DFT results

Crystal, Symmetry, System, Method, Remark, Result
CuCaAs, I4_1md, -, MACE-MPA-0 (machine-learned potential), -, lowest optical phonon frequency at Γ (imaginary shown as negative) 80.15 cm⁻¹
Ta8Li, I4/mmm, -, PET-OMAD-S (machine-learned potential), without LO-TO splitting, highest Γ-point phonon frequency 473 cm⁻¹
AlMn5Pt6, C2/m, -, DFT (PBEsol), not the ground state, formation energy per atom -0.3 eV/atom
BiLiCs2I6, Fm-3m, -, hybrid DFT (HSE06), -, formation energy per atom -1.2 eV/atom
LaAgRb2Cl6, Fm-3m, "+1.5% biaxial strain in the (110) plane, other dimensions held", DFT (r2SCAN), -, elastic strain energy 1.664 meV atom⁻¹; mean in-plane stress (negative in compression) 0.672 GPa
In2Hf2O7, C2/m, -, DD-RSH-CAM, -, calculated bandgap energy 5.8 eV
SnHgLi2S2Te2, C2, -, DFT (PBEsol), -, mean atomic volume 27 Å3/atom
Co3MoSi4, R3, -, hybrid DFT (HSE06), -, density of electronic states g(E) within roughly 0.2 eV on either side of the Fermi level 0.255 states/eV per atom